DFT results

LAK on r2SCAN geometries gives a Zn atom (neighbours O at 1.88, 1.95 and 2.05 Å; H at 1.75 Å; nearest metal Zn at 2.62 Å; 1.75 Å from the defect) at an O vacancy holding two H (charge 0; as two H on metals; the missing O was bonded to 1 In, 1 Ga and 2 Zn; nearest metals Ga at 1.8 Å, Zn at 2.0 Å, In at 2.2 Å, Zn at 2.3 Å and In at 3.6 Å) in InGaZnO4 (amorphous, quench rate = 270 K/ps) (remark: such values missed their lab check; a learned potential made the glass) a quadrupole coupling C_Q of ⁶⁷Zn of 23.1 MHz and a field-gradient asymmetry η of 0.78.